Computed values

1. Pca2₁ ZrO2 with 6.25% Ce on the cation sites, zero external stress, single Zr30Ce2O64 SQS cell, lowest-lying free (unconstrained) switching path found, 32-f.u. cell: r2SCAN+rVV10 volume per cation at the transition state 34.40 Å³, calculated band gap (at the transition state) 2.57 eV
2. Si (silicon), nearest-neighbor Zn(Si)–Cu(i) pair, global-minimum configuration found for each charge state: DD-r2SCAN (remark: the spin is unsure) charge-state +1 relaxation volume, Fermi level pinned to the valence band edge 7.8 Å³, relaxation volume ΔV_rel of the +1 charge state, Fermi energy at the conduction band edge 5.1 Å³, dE_f/dε_∥ ((001) biaxial strain, tension positive, charge state +1, EF = E_VBM) -61 meV/%, dE_f/dε for uniaxial stress ∥ [110] (ε > 0 in tension, q = +1, EF = E_VBM, min. over orientations) -63 meV/%, max ∂E_form/∂ε for [110] uniaxial stress, tension positive, maximum taken over orientations, charge state q = +1, εF = VBM 6 meV/%